Simulation summary

crystal & space group & case & functional & remark & result \\
\hline
Ni₄Fe & R3̄m & Cu incorporated on the Ni sublattice (next to 3 Fe and 9 Ni), 1 in 28 & PBEsol & - & density of states within about 0.4 eV of the Fermi energy 1.308 states/eV per atom; spin polarization ratio near the Fermi energy -50.40 %; net magnetic moment of the simulation cell (spin only) 33.72 Bohr magnetons; largest single-site spin moment (m_max) 2.435 Bohr magnetons \\
BaSrO2 & P-6m2 & (11-20) surface, 7.3 Å film & PBEsol & - & conduction band minimum below the vacuum level 0.93 eV \\
Al₅CoTi & P4/mmm & - & r2SCAN & - & a-axis lattice constant 4.030 Å; unit-cell parameter c 6.491 Å \\
Ni₄CoSc₅ & P4/mmm & - & HSE06 & doubtful: it includes the strain energy of another functional's geometry & formation energy from the elements -0.52 eV per atom \\
InGaSe3 & C2/m & Al substituting for Ga, 1 in 6 & r2SCAN+D3(BJ) & - & a-axis lattice constant 13.23 Å; b-axis lattice constant 3.845 Å; unit-cell parameter c 10.48 Å; mean dopant-site bond length (CN = 4) 2.399 Å; per-atom volume change ΔV/V_0 0.038 % \\
Sb4In2SeS7Cl2 & P1 & - & HSE06 & - & theoretical energy band gap 1.78 eV \\
Cu4Te2S & P21/m & - & r2SCAN+SOC & - & density of states within about 0.4 eV of the Fermi energy 0.457 states/eV per atom \\
Ni₃Co₈Fe & P3̄1m & neutral Fe antisite on the Ni site (site 1 of 2), 36-atom cell & r2SCAN & - & density of states within about 0.4 eV of the Fermi energy 0.788 states/eV per atom; spin polarization ratio near the Fermi energy -63.23 %; net magnetic moment of the simulation cell (spin only) 59.18 Bohr magnetons; largest single-site spin moment (m_max) 2.962 Bohr magnetons \\
wolframite-type gallium orthotantalate & - & Rh incorporated on the Ta sublattice, 1 in 4 & WC & doubtful: it includes the strain energy of another functional's geometry & energy of substitution 8.97 eV \\
L12-ordered Cu₃Ag & - & (111)-oriented surface, 6.4 Å film & HSE06 & doubtful: the k-mesh, or the interpolation on it, may be too coarse & density of states within about 0.2 eV of the Fermi energy 0.372 states/eV per atom \\
CsRb2LaF6 & C2/m & (010) surface, 14.0 Å film & HSEsol & - & theoretical energy band gap 6.97 eV \\
PdAu2Sn2 & C2/c & (001) surface, 9.8 Å film & rev-vdW-DF2 & - & workfunction 4.71 eV \\